orthorhombic W3VO8 [Immm, orthorhombic] (-3.6% strain along [001], no Poisson relaxation) was studied in r2SCAN, where its N(E) within ~0.4 eV of E_F equals 0.322 states/eV per atom, its electron spin polarization in an energy window around E_F equals -16.26 %, its highest spin magnetic moment among all atomic sites equals 1.687 μB, its total energy per atom referenced to zero strain equals 30.36 meV atom⁻¹ and its σ_uniaxial (tensile > 0) equals -25.17 GPa.
monoclinic CuPdRh6 [C2/m, monoclinic] (C2/m ordering, 83% unlike pairs) was studied in r2SCAN, where its N(E) within ~0.4 eV of E_F equals 1.290 states/eV per atom and its relative energy taking the C2/m atomic ordering with 50% unlike-species pairs as zero equals -2.295 meV atom⁻¹.
trigonal ordered Hf0.5Ti1.5Ge [P-3m1, trigonal] was studied in PBEsol (remark: doubtful: the average over energy may be far from the value at the Fermi level itself, and can even change the other way), where its N(E) within ~0.4 eV of E_F equals 0.733 states/eV per atom.
Within HSE06, monoclinic Ni3PdZr2HfAs4 [Pm, monoclinic] is found to have a N(E) within ~0.4 eV of E_F of 0.162 states/eV per atom.
Within N12, orthorhombic Sn8Au2NiCo [Cmmm, orthorhombic] is found to have a N(E) within ~0.4 eV of E_F of 0.491 states/eV per atom.
Within r2SCAN, tetragonal FeMn3Ti4 [I4/mmm, tetragonal] (+1.6% strain along [001], no Poisson relaxation) is found to have a N(E) within ~0.4 eV of E_F of 1.116 states/eV per atom, a total energy per atom referenced to zero strain of 3.448 meV atom⁻¹ and a σ_uniaxial (tensile > 0) of 5.454 GPa.
Within WC, In3S4 [Fd-3m] (+1% uniaxial strain along [001]) is found to have a N(E) within ~0.4 eV of E_F of 0.333 states/eV per atom.
trigonal Sn3ZrS5Te3 [P3m1, trigonal] was studied in TM, where its N(E) within ~0.4 eV of E_F equals 0.245 states/eV per atom.